Simulation summary

rhombohedral Hf₂ONCl₂ (space group R3m) / r²SCAN / absolute reflectance anisotropy between polarizations at 633 nm: 50 points / ⟨ε_2^inter⟩ (λ = 800–2500 nm): 2.8 / volume-normalized absorption cross-section of a small spherical particle in water, averaged over λ = 700–1350 nm: 11.2 μm² per μm³ / volume-normalized absorption cross-section of a small spherical particle in water, averaged over λ = 400–700 nm: 11.0 μm² per μm³
SrTh2B2O8 (space group R-3m) / r2SCAN+rVV10 / magnetic moment per atom: 0.00 μ_B/atom
monoclinic Pd₅P₈S₂ (space group P2₁/c) / rev-vdW-DF2 / volume per atom: 17.4 Å^3/atom
hexagonal MgSc₃Y₄ (space group P-6m2) / GGA-PBEsol / calculated bandgap: 0.00 eV